formula; case; functional; remark; result
clean Cu(100); Mo atom (bonded to 6 C) of intact adsorbed Mo(CO)6, adsorbed at a surface density of 0.99 × 10¹⁴ per cm²; PBEsol ΔSCF on r2SCAN+rVV10 geometries; "not checked against measurements; at best metastable, as a reacted form is lower; less sure for a transition metal in a compound"; vacuum-referenced Mo 3d5/2 binding-energy shift from Mo bonded to 6 C in gas-phase molybdenum hexacarbonyl (using the adsorbate-free surface's work function) -1.72 eV
hydroxylated m-ZrO2(-111) slab with 4.5 bridge-bonded OH per nm² of surface; Mo atom (bonded to O and 4 Cl, and to 2 O of the surface) of intact adsorbed MoOCl4, adsorbed at a surface density of 0.75 × 10¹⁴ per cm²; r2SCAN ΔSCF on r2SCAN+rVV10 geometries; "not checked against measurements; a bond of the surface opens; less sure, as electrons probably drifted into a level that the hole pulls down; less sure for a transition metal in a compound"; "Mo 3d5/2 core-electron binding energy shift (ΔCEBE) from Mo attached to O and 4 Cl in gaseous MoOCl4 -2.54 eV; screening contribution to the Mo 3d5/2 CLS with respect to Mo bonded to O and 4 Cl in MoOCl4(g) -1.58 eV"
AlN(10-10) surface with every topmost Al capped by one NH2 and every topmost N by one H; Mo atom (bonded to 2 O and 2 Cl, and to 2 N of the surface) of intact adsorbed MoO2Cl2, adsorbed at a surface density of 1.08 × 10¹⁴ per cm²; HSE06 ΔSCF on r2SCAN+rVV10 geometries; "not checked against measurements; less sure, as electrons probably drifted into a level that the hole pulls down; less sure for a transition metal in a compound"; Mo 3d5/2 core-electron binding energy shift (ΔCEBE) from Mo attached to 2 O and 2 Cl in an isolated MoO2Cl2 molecule -3.41 eV
OH/H2O-terminated GaN(0001) (3:1, one adsorbate on each top Ga atom); "Mo atom (in F6Mo; bonded to 6 F, and to O of the surface) of reacted MoF6 (turned into F6MoO (with O from the slab, on Ga)), adsorbed at a surface density of 0.95 × 10¹⁴ per cm²"; HSE06 ΔSCF on r2SCAN+rVV10 geometries; "not checked against measurements; the slab has an unscreened polarization field; the surface is metastable, as it has a lower form; other products may be lower; less sure, as electrons probably drifted into a level that the hole pulls down; less sure for a transition metal in a compound"; Mo 3d5/2 XPS peak shift in binding energy, referenced to Mo with 6 bonded F neighbours in MoF6 vapour -4.53 eV